DFT results

BaAlGeN3 [Cc] / DD-RSH-CAM / theoretical Eg (DD-RSH-CAM): 4.66 eV
SrAlGeN3 [Cc] / DD-RSH-CAM / theoretical Eg (DD-RSH-CAM): 4.90 eV